Computed values

formula  symmetry  method  result
Cd4BeTe5  I-4  B3LYP  static dielectric constant 11.0
Er2Cu2Pb  P4/mbm  r²SCAN  ratio of the second-greatest to the greatest of the three principal plasma energies 0.48; share of sunlight that a flat surface absorbs 39 %; transmittance of daylight through a film 200 nm thick 0.00 %; plasmonic quality −ε1/ε2 at 555 nm 0.00; reflectance at 555 nm 55 %; contrast of the reflectance between polarisations at 555 nm 3 points